{"formula": "WNbAlN3", "sg": "P-62c", "xc": "PET-OMAD-S (machine-learned potential)", "bulk modulus B_0 [GPa]": 287}
{"formula": "CaZrTe3", "sg": "P6_3/mmc", "xc": "PBEsol", "remark": "doubtful", "D(E) averaged from about 0.2 eV below to about 0.2 eV above E_F [states/eV per atom]": 0.454}